## the reaction Ru(C6H6)(tmm)(g) + 2 (CH3)3CNH2(g) → Ru(s) + 8 C2H4(g) + 2 HCN(g), tmm: trimethylenemethane
ωB97M(2) with measured sublimation enthalpies results
remark: the same calculation in ωB97M-V missed its lab check
reaction enthalpy at 298 K: 7.38 eV

## the reaction MoH2Cp2(g) + 10 NH3(g) → Mo(s) + 10 HCN(g) + 16 H2(g)
ωB97M(2) with measured sublimation enthalpies results
remark: the same calculation in ωB97M-V missed its lab check
reaction enthalpy at 298 K: 16.35 eV